[DD-RSH-CAM] Hf7TiO16 (space group P1), Nb on Hf's site, site 1a at 0.48 0.48 0.5: (1+/0) defect level above the top of the valence band = 4.49 eV, (1+/0) defect level below the bottom of the conduction band = 1.44 eV
[DFT (r2SCAN)] Y6Ni20P13 (space group P-6), (21-30) surface, ending in YNiP over NiP and P: vacuum work function = 4.19 eV
[DFT (r2SCAN)] LiYSiO4(001) (space group P21/c, #14), outermost layer O, subsurface O and Li: vertical relaxation of surface oxygen (negative towards the centre of the slab) = -0.19 Å
[DFT (r2SCAN)] SrAgZn(110) (space group Imm2, #44), outermost layer half a layer of Sr, subsurface Ag: vertical relaxation of surface strontium (negative towards the centre of the slab) = -0.07 Å
[r2SCAN with HSE06 band edges] Ge7Si25 (space group P1, #1), Si vacancy (VSi), position 1a, x/a = 0.87, y/b = 0.88, z/c = 0.13 (remark: further charges may be stable): (1-/2-) defect level above the top of the valence band = 0.89 eV, (1-/2-) defect level below the bottom of the conduction band = 0.18 eV
[DFT (r2SCAN)] La3Al4Ge6 (space group P-3m1), (10-13) surface, ending in Al over Al and LaGe2: vertical relaxation of surface aluminum (negative towards the centre of the slab) = -0.58 Å
[hybrid DFT (HSE06)] KScO2 (space group R-3m), (10-11) surface, ending in half a plane of K over O, from the bulk band edges: CBM depth below vacuum = -1.54 eV
[DFT (r2SCAN)] MgIn2N2(10-11) (space group R-3m, #166), outermost layer In, subsurface N: vertical relaxation of surface indium (negative towards the centre of the slab) = 0.38 Å